Simulation summary

Mg3ZnO4 (P3m1) ((0001) biaxial strain, ε = +1.5%) was studied in r2SCAN, where its out-of-plane strain normal to (0001) equals -1.212 %.

BaTiP2S8 (P-3) ((0001) biaxial strain, ε = +3%) was studied in r2SCAN, where its out-of-plane strain normal to (0001) equals -1.831 %.

InGa6P7 (R3m) ((0001) biaxial strain, ε = -2%) was studied in HSE06, where its out-of-plane strain normal to (0001) equals 0.935 %.

2H-MoTe2 (P63/mmc) (+2% biaxial strain in the (0001) plane) was studied in r2SCAN+rVV10, where its out-of-plane strain normal to (0001) equals -1.048 %.

Within PBEsol, CsNdS2 (P63/mmc) ((0001) biaxial strain, ε = +1.5%) is found to have an out-of-plane strain normal to (0001) of -0.999 %.

ZrSiC2 (P63mc) (-2.25% biaxial strain in the (0001) plane) was studied in HSE06, where its out-of-plane strain normal to (0001) equals 1.131 %.

Within r2SCAN, YScInN3 (P3m1) (-2% biaxial strain in the (0001) plane) is found to have an out-of-plane strain normal to (0001) of 1.055 %.

AlGaN2 (R3m) ((0001) biaxial strain, ε = -0.8%) was studied in r2SCAN, where its out-of-plane strain normal to (0001) equals 0.314 %.

Within HSE06+D3, Sc2CF2 (R-3m) ((0001) biaxial strain, ε = +2.25%) is found to have an out-of-plane strain normal to (0001) of -1.040 %.

Within r2SCAN, H-phase Ti2AlN ((0001) biaxial strain, ε = -0.5%) is found to have an out-of-plane strain normal to (0001) of 0.303 %.

Within r2SCAN, SrAl2C2 (P-3m1) ((0001) biaxial strain, ε = +1%) is found to have an out-of-plane strain normal to (0001) of -0.346 %.

BaLaTe2 (R-3m) ((0001) biaxial strain, ε = +1%) was studied in r2SCAN, where its out-of-plane strain normal to (0001) equals -1.078 %.

Within rVV10, SnSeTe (P-3m1) (+1.5% biaxial strain in the (0001) plane) is found to have an out-of-plane strain normal to (0001) of -2.193 %.

Within r2SCAN+D3(BJ), In2Ga2S3Se (R3m) ((0001) biaxial strain, ε = -1%) is found to have an out-of-plane strain normal to (0001) of 0.613 %.

LiVTe2 (P63/mmc) ((0001) biaxial strain, ε = +1%) was studied in HSE06, where its out-of-plane strain normal to (0001) equals -0.666 %.

Sc2AlN3 (P-3m1) ((0001) biaxial strain, ε = -1.5%) was studied in r2SCAN, where its out-of-plane strain normal to (0001) equals 0.558 %.

InGeTe2 (R-3m) ((0001) biaxial strain, ε = -1.5%) was studied in PBEsol, where its out-of-plane strain normal to (0001) equals 1.888 %.

8H-silicon carbide ((0001) biaxial strain, ε = +1%) was studied in r2SCAN, where its out-of-plane strain normal to (0001) equals -0.170 %.

CdZn4Se5 (R3m) ((0001) biaxial strain, ε = -0.75%) was studied in HSE06, where its out-of-plane strain normal to (0001) equals 0.490 %.

Within HSE06+D3, Pb2CdI6 (P-31m) (-2.25% biaxial strain in the (0001) plane) is found to have an out-of-plane strain normal to (0001) of 1.961 %.

Within HSE06+D3, bismuth selenobromide (P63mc) ((0001) biaxial strain, ε = +2.25%) is found to have an out-of-plane strain normal to (0001) of -1.968 %.

Ca2Rh3As (R-3m) (-0.5% biaxial strain in the (0001) plane) was studied in r2SCAN, where its out-of-plane strain normal to (0001) equals 0.389 %.

Within HSE06, Ga3AlPAs3 (P3m1) ((0001) biaxial strain, ε = -1%) is found to have an out-of-plane strain normal to (0001) of 0.393 %.

Within r2SCAN+D3(BJ), InGaSSe (P3m1) ((0001) biaxial strain, ε = -1.5%) is found to have an out-of-plane strain normal to (0001) of 1.389 %.